With PBE, we obtain for BaSrCoMnO5 (space group Pmmm) a Ba–neighbour distance averaged over the 10 closest atoms of 2.789 Å.